Calculated properties

| Compound | Theory | Remark | ΔE_ads from the free atom (negative = exothermic) [eV] |
|---|---|---|---|
| single V atom adsorbed on graphene | rev-vdW-DF2 | the same calculation in r2SCAN+rVV10 missed its lab check on metal adatoms; a closer site of lower spin may have been missed | -1.321 |
| P adatom on Nb(110) | RPBE | not checked against measurements | -5.197 |
| individual Pt adatom on Cu(111) at +3% (tensile) in-plane biaxial strain | RPBE | the same calculation in r2SCAN+rVV10 missed its lab check on metal adatoms | -3.857 |
| a single Y adatom on Ti(0001) | GGA-PBEsol | the same calculation in r2SCAN+rVV10 missed its lab check on metal adatoms; the program warned about an electronic state | -5.149 |
| O adatom on Os(0001) | GGA-PBEsol | not checked against measurements | -6.307 |
| single Zn atom adsorbed on the H-passivated Si(100)-2×1 surface with one H per dimer atom | GGA-PBEsol | the same calculation in r2SCAN+rVV10 missed its lab check on metal adatoms | -0.368 |
| Hf adatom on Rh(111) | r2SCAN+rVV10 | this method missed its lab check on metal adatoms; the slab's magnetism may be an artefact | -7.888 |
| Y monomer on bare RuAl(110) | RPBE | the same calculation in r2SCAN+rVV10 missed its lab check on metal adatoms | -5.023 |
| Ta monomer on bare MgO(100) | r2SCAN+rVV10 | this method missed its lab check on metal adatoms; functionals disagree on its spin | -1.940 |
| one Mo adatom on monolayer WS2 stretched biaxially by 1.5% | r2SCAN+rVV10 | this method missed its lab check on metal adatoms; the adatom is metastable, as it's lower once it enters or rearranges the surface; functionals disagree on its spin | -0.838 |
| Hf adatom on Al(111) | RPBE | the same calculation in r2SCAN+rVV10 missed its lab check on metal adatoms | -3.646 |
| Sb monomer on bare InP(110) | GGA-PBEsol | not checked against measurements | -2.249 |
| Y adatom on Ir(111) | RPBE | the same calculation in r2SCAN+rVV10 missed its lab check on metal adatoms | -5.966 |
| a single Pt adatom on Ta(110) under 3% of biaxial compression | RPBE | the same calculation in r2SCAN+rVV10 missed its lab check on metal adatoms | -6.539 |
| Ti adatom on V(110) | RPBE | the same calculation in r2SCAN+rVV10 missed its lab check on metal adatoms; the slab's magnetism may be an artefact | -4.432 |
| S monomer on bare InAs(110) | r2SCAN+rVV10 | not checked against measurements | -3.122 |
| single N atom adsorbed on monolayer 1T-ZrS2 | GGA-PBEsol | not checked against measurements; the adatom is metastable, as it's lower once it enters or rearranges the surface | -2.663 |
| Bi monomer on bare GaN(10-10) | rev-vdW-DF2 | the same calculation in r2SCAN+rVV10 missed its lab check on metal adatoms | -2.272 |
| Au adatom on W(211) | GGA-PBEsol | the same calculation in r2SCAN+rVV10 missed its lab check on metal adatoms | -4.517 |
| a single Pt adatom on Mo(110) under 3% of biaxial compression | r2SCAN+rVV10 | this method missed its lab check on metal adatoms | -6.632 |
| Cr adatom on Hf(0001) | RPBE | the same calculation in r2SCAN+rVV10 missed its lab check on metal adatoms; the slab's magnetism may be an artefact | -2.632 |
| single Pb atom adsorbed on TiN(111) with a monolayer of NH in the positions the next N layer would occupy | r2SCAN+rVV10 | this method missed its lab check on metal adatoms; an idealized termination | -1.692 |
| a single Pd adatom on Ru(0001) | RPBE | the same calculation in r2SCAN+rVV10 missed its lab check on metal adatoms | -3.072 |
| a single Co adatom on one layer of pseudomorphic Ru on Pt(111) | r2SCAN+rVV10 | this method missed its lab check on metal adatoms; the slab's magnetism may be an artefact; the added element's arrangement is assumed | -4.586 |
| single In atom adsorbed on monolayer 1T-SnS2 | GGA-PBEsol | the same calculation in r2SCAN+rVV10 missed its lab check on metal adatoms | -2.569 |
| one Cu adatom on monolayer WSe2 stretched biaxially by 3% | HSE06+D3(BJ)//r2SCAN+rVV10 | the same calculation in r2SCAN+rVV10 missed its lab check on metal adatoms | -1.183 |
| B adatom on Ag(100) | GGA-PBEsol | not checked against measurements | -4.854 |
| Al adatom on Zn(0001) | GGA-PBEsol | the same calculation in r2SCAN+rVV10 missed its lab check on metal adatoms | -2.268 |
| a single Ga adatom on bare β-Si3N4(0001) | r2SCAN+rVV10 | this method missed its lab check on metal adatoms; the adatom is metastable, as it's lower once it enters or rearranges the surface; the surface is metastable, as it has a lower form | -3.165 |
| single Na adatom on 4H-SiC(0001) with one H bonded to each top Si atom | HSE06+D3(BJ)//r2SCAN+rVV10 | the same calculation in r2SCAN+rVV10 missed its lab check on metal adatoms; the program warned about an electronic state; may depend on the cell and k-mesh | -0.294 |
| a single Fe adatom on Zr(0001) | RPBE | the same calculation in r2SCAN+rVV10 missed its lab check on metal adatoms; the adatom is metastable, as it's lower once it enters or rearranges the surface; the program warned about an electronic state; functionals disagree on its spin; the slab's magnetism may be an artefact | -3.610 |
| single platinum atom supported on bare m-HfO2(-111) | rev-vdW-DF2 | the same calculation in r2SCAN+rVV10 missed its lab check on metal adatoms; the adatom is metastable, as it's lower once it enters or rearranges the surface | -3.012 |